DFT results

H_i close to the Ge(110)–GeO<sub>2</sub> boundary, 5.6 Å deep in the amorphous GeO<sub>2</sub> measured from interface #2, number of O bonds 1 for charge +1 e and 1 for charge -1 e; HISS (remark: one site in one model; one charge is only metastable; its rebonding leaves an atom further out short of a bond; the H stays a proton, with its electrons on the stack's own atoms; the same calculation in HSE06 missed its lab check); transition level above valence band of Ge (+1/0): 1.00 eV